Simulation summary

hexagonal ScNbC₂ [P6₃/mmc]
functional: HSE06 hybrid DFT
electronic DOS in a window of about ±0.2 eV centered on the Fermi energy: 0.139 states/eV per atom

LaRhPdGa2 [P4/nmm], (100) surface, 8.7 Å film
functional: DFT (PBEsol)
electronic DOS in a window of about ±0.2 eV centered on the Fermi energy: 0.751 states/eV per atom

LaYAgZn [F-43m]
functional: DFT-LDA
electronic DOS in a window of about ±0.2 eV centered on the Fermi energy: 1.127 states/eV per atom
mean carrier speed at the Fermi energy: 2.899 10⁵ m/s

Ti2Co6B [Fm-3m]
functional: r2SCAN meta-GGA
remark: doubtful
electronic DOS in a window of about ±0.2 eV centered on the Fermi energy: 0.255 states/eV per atom
spin polarization near the Fermi level: -81.76 %
highest spin magnetic moment among all atomic sites: 0.795 Bohr magnetons

(010)-oriented cementite-type Cr₃C surface, t_film = 6.6 Å
functional: r2SCAN meta-GGA
remark: doubtful
electronic DOS in a window of about ±0.2 eV centered on the Fermi energy: 0.707 states/eV per atom
spin polarization near the Fermi level: 33.44 %
highest spin magnetic moment among all atomic sites: 3.312 Bohr magnetons

(100)-oriented tetragonal CaCoNiGe₂ surface [I4̄m2], t_film = 5.9 Å
functional: HSE06 hybrid DFT
electronic DOS in a window of about ±0.2 eV centered on the Fermi energy: 0.327 states/eV per atom
spin polarization near the Fermi level: -8.47 %
highest spin magnetic moment among all atomic sites: 1.784 Bohr magnetons

(110)-oriented orthorhombic SrCd₂ surface [Imma], t_film = 6.4 Å
functional: r2SCAN+D3(BJ)-ATM
electronic DOS in a window of about ±0.2 eV centered on the Fermi energy: 0.640 states/eV per atom

(110)-oriented tetragonal Ba₈Mg surface [I4/mmm], t_film = 10.1 Å
functional: r2SCAN meta-GGA
electronic DOS in a window of about ±0.2 eV centered on the Fermi energy: 1.800 states/eV per atom

monoclinic NiV₂S₄ [C2/m]
functional: HSE06 hybrid DFT
electronic DOS in a window of about ±0.2 eV centered on the Fermi energy: 0.360 states/eV per atom

monoclinic Zr₂CoGa [P2₁/m]
functional: DFT (PBEsol)
electronic DOS in a window of about ±0.2 eV centered on the Fermi energy: 0.818 states/eV per atom

Sc4PdGa3 [P4/mmm]
functional: r2SCAN meta-GGA
electronic DOS in a window of about ±0.2 eV centered on the Fermi energy: 0.389 states/eV per atom

Pd₈AgZn₂, film with its surfaces parallel to the (010) planes, with a thickness of about 10 Å, orientation given in the ordered crystal's own axes
functional: DFT (PBEsol)
electronic DOS in a window of about ±0.2 eV centered on the Fermi energy: 1.102 states/eV per atom

(100)-oriented monoclinic TiPt₂Zn₂ surface [C2/m], t_film = 9.2 Å
functional: DFT (PBEsol)
electronic DOS in a window of about ±0.2 eV centered on the Fermi energy: 0.719 states/eV per atom

CePd₂Si₂, film with its surfaces parallel to the (100) planes, thickness ≈ 8 Å
functional: r2SCAN meta-GGA
electronic DOS in a window of about ±0.2 eV centered on the Fermi energy: 0.733 states/eV per atom
spin polarization near the Fermi level: 19.05 %
highest spin magnetic moment among all atomic sites: 1.026 Bohr magnetons

(010)-oriented monoclinic HfTa₂MoC₄ surface [C2/m], t_film = 7.9 Å
functional: HSE06 hybrid DFT
electronic DOS in a window of about ±0.2 eV centered on the Fermi energy: 0.314 states/eV per atom

Ti6C2N [P42/mnm], (100) surface, 7.4 Å film
functional: DFT (PBEsol)
electronic DOS in a window of about ±0.2 eV centered on the Fermi energy: 0.855 states/eV per atom

monoclinic Hf₂TaS₃Te₃ [Cm], nanosheet, 1 monolayer
functional: DFT-LDA
electronic DOS in a window of about ±0.2 eV centered on the Fermi energy: 0.406 states/eV per atom

Co₃Pt₄Ni₂, film with its surfaces parallel to the (100) planes, about 8 Å thick, orientation given in the ordered crystal's axes, with copper in place of the outermost platinum
functional: HSE06 hybrid DFT
electronic DOS in a window of about ±0.2 eV centered on the Fermi energy: 0.339 states/eV per atom
spin polarization near the Fermi level: -22.51 %
highest spin magnetic moment among all atomic sites: 2.300 Bohr magnetons

NbPt, film with its surfaces parallel to the (100) planes, thickness ≈ 9 Å
functional: DFT (PBEsol)
electronic DOS in a window of about ±0.2 eV centered on the Fermi energy: 1.027 states/eV per atom

orthorhombic Hf₂TaNbGe₂ [Immm]
functional: r2SCAN meta-GGA
electronic DOS in a window of about ±0.2 eV centered on the Fermi energy: 0.417 states/eV per atom

(101̄0)-oriented hexagonal SrRh₂ surface [P6₃/mmc], t_film = 9.3 Å
functional: DFT-LDA
electronic DOS in a window of about ±0.2 eV centered on the Fermi energy: 1.155 states/eV per atom

(110)-oriented tetragonal Fe₆CoPt₂Ni surface [P4mm], t_film = 7.7 Å
functional: r2SCAN meta-GGA
electronic DOS in a window of about ±0.2 eV centered on the Fermi energy: 0.623 states/eV per atom
spin polarization near the Fermi level: -56.53 %
highest spin magnetic moment among all atomic sites: 3.420 Bohr magnetons

(101)-oriented tetragonal CoAuSn₄ surface [P4/mmm], t_film = 3.7 Å
functional: r2SCAN+rVV10
remark: doubtful
electronic DOS in a window of about ±0.2 eV centered on the Fermi energy: 0.793 states/eV per atom

orthorhombic ZrPd₂Si₂ [Cmc2₁]
functional: rev-vdW-DF2
electronic DOS in a window of about ±0.2 eV centered on the Fermi energy: 0.392 states/eV per atom

Au₅Ag₆Ga, film with its surfaces parallel to the (001) planes, thickness ≈ 12 Å, indexed as {110} in the underlying tetragonal cell, In substituted for the outermost Ag
functional: r2SCAN meta-GGA
remark: doubtful
electronic DOS in a window of about ±0.2 eV centered on the Fermi energy: 0.376 states/eV per atom

(100)-oriented tetragonal La₃RhSe₂ surface [I4/mmm], t_film = 8.5 Å
functional: r2SCAN meta-GGA
remark: doubtful
electronic DOS in a window of about ±0.2 eV centered on the Fermi energy: 0.645 states/eV per atom

La2AuGe [Fm-3m], (110) surface, 5.3 Å film
functional: HSE06 hybrid DFT
remark: doubtful
electronic DOS in a window of about ±0.2 eV centered on the Fermi energy: 0.901 states/eV per atom

(100)-oriented orthorhombic CaMn₂NP surface [Cmcm], t_film = 3.6 Å
functional: DFT (PBEsol)
electronic DOS in a window of about ±0.2 eV centered on the Fermi energy: 0.628 states/eV per atom
spin polarization near the Fermi level: 1.07 %
highest spin magnetic moment among all atomic sites: 1.690 Bohr magnetons

(110)-oriented tetragonal Fe₂Pt₅Ni₃ surface [P4/mmm], t_film = 7.6 Å
functional: HSE06 hybrid DFT
electronic DOS in a window of about ±0.2 eV centered on the Fermi energy: 0.341 states/eV per atom
spin polarization near the Fermi level: -34.82 %
highest spin magnetic moment among all atomic sites: 3.712 Bohr magnetons

(001)-oriented orthorhombic LaAlGe₂ surface [Cmcm], t_film = 4.7 Å
functional: DFT-LDA
remark: doubtful
electronic DOS in a window of about ±0.2 eV centered on the Fermi energy: 0.382 states/eV per atom

Co₃PtPd₂, film with its surfaces parallel to the (100) planes, about 11 Å thick, orientation given in the ordered crystal's axes, with iridium in place of the outermost palladium
functional: HSE06 hybrid DFT
electronic DOS in a window of about ±0.2 eV centered on the Fermi energy: 0.246 states/eV per atom
spin polarization near the Fermi level: -4.53 %
highest spin magnetic moment among all atomic sites: 2.437 Bohr magnetons

Y8Al [I4/mmm], (100) surface, 10.4 Å film
functional: AM05
electronic DOS in a window of about ±0.2 eV centered on the Fermi energy: 1.702 states/eV per atom